crystal; functional; remark; thermochemical threshold energy at 0 K [eV]
gas-phase dissociative electron attachment e⁻ + AsCl2(OtBu) → AsCl2⁻ + OtBu; ωB97M-V//ωB97X-D3(BJ); "not checked against measurements; a ground state's spin is unsure"; 1.35
formation of the PFBr⁺/Br⁻ ion pair in electron collisions with free PFBr2 molecules; B2GP-PLYP-D3(BJ)//ωB97X-D3(BJ); not checked against measurements; 8.06
gas-phase dipolar dissociation e⁻ + Si(SiH3)Cl2 → SiCl2⁻ + SiH3⁺ + e⁻; PBE0-D3(BJ)//ωB97X-D3(BJ); not checked against measurements; 8.62
dissociative electron ionisation of an isolated BF molecule into B⁺, neutral F and 2 outgoing electrons; ωB97M-V//ωB97X-D3(BJ); not checked against measurements; 16.13
gas-phase dissociative electron attachment e⁻ + In(CH2Ph)Cl2 → InCl2⁻ + CH2Ph; r²SCAN-D4//ωB97X-D3(BJ); not checked against measurements; -1.33
reaction SeHI(g) + e⁻ → SeH(g) + I⁻(g); PBE0-D3(BJ)//ωB97X-D3(BJ); not checked against measurements; -1.18
reaction SnCl(NH2)3(g) + e⁻ → Sn(NH2)3(g) + Cl⁻(g); r²SCAN-D4//ωB97X-D3(BJ); not checked against measurements; 0.21
reaction NiHBr(g) + e⁻ → NiBr(g) + H⁻(g); r²SCAN-D4//ωB97X-D3(BJ); not checked against measurements; 1.97
formation of the Mo(CO)5⁺/Cl⁻ ion pair in electron collisions with free MoCl(CO)5 molecules; PBE0-D3(BJ)//ωB97X-D3(BJ); not checked against measurements; 7.35
gas-phase dissociative ionization e⁻ + S(OH)(OiPr) → S(OH) + OiPr⁺ (rearranged) + 2 e⁻; ωB97M-V//ωB97X-D3(BJ); not checked against measurements; 8.38
formation of the Ga(OH)⁺/Cl⁻ ion pair in electron collisions with free GaCl(OH) molecules; PBE0-D3(BJ)//ωB97X-D3(BJ); not checked against measurements; 8.20
reaction NbCl3(g) + e⁻ → NbCl2(g) + Cl⁻(g); r²SCAN-D4//ωB97X-D3(BJ); not checked against measurements; 0.82
the gas-phase dissociative electron attachment e⁻ + GaH3(CO) → GaH3⁻ + CO; B2GP-PLYP-D3(BJ)//ωB97X-D3(BJ); not checked against measurements; 0.10
the gas-phase ion-pair formation e⁻ + AlH(OMe)2 → AlH(OMe)⁺ + OCH3⁻ + e⁻; CCSD(T)//ωB97X-D3(BJ); not checked against measurements; 10.26
gas-phase ion-pair formation e⁻ + ZrCl4(SMe2) → ZrCl3(SMe2)⁺ + Cl⁻ + e⁻; r²SCAN-D4//ωB97X-D3(BJ); not checked against measurements; 7.24
gas-phase dissociative ionization e⁻ + PtMe2 → PtMe + CH3⁺ + 2 e⁻; B2GP-PLYP-D3(BJ)//ωB97X-D3(BJ); "not checked against measurements; includes a large, rough spin-orbit shift"; 12.54